Calculations on CHF₃ on a Si(100)-(2×1) slab whose dimer atoms each carry one F (coverage 0.85 per nm², intact) with r²SCAN+rVV10 yield a shortest nonbonded distance from adsorbate C to surface F of 2.91 Å, a largest change in C-F bond length on adsorption of 0.027 Å and a largest change in C-H bond length on adsorption of -0.003 Å.

Calculations on pyridine adsorbed on fluorinated α-Al2O3(0001), with 15.3 bridging F per nm² (coverage 0.73 per nm², intact) with r²SCAN+rVV10 yield a shortest nonbonded distance from adsorbate C to surface F of 3.15 Å.